Simulation summary

Within r2SCAN+D3(BJ), ScTlTe$_{3}$ (space group Cmc2$_{1}$) is found to have a wavenumber of the lowest-lying optical phonon at the Brillouin zone centre (negative if imaginary) of 22.67 cm^-1.
CdPb3Sn2S6 (space group Pm) (at 1.5 GPa) was studied in r²SCAN, where its wavenumber of the lowest-lying optical phonon at the Brillouin zone centre (negative if imaginary) equals 19.69 cm^-1.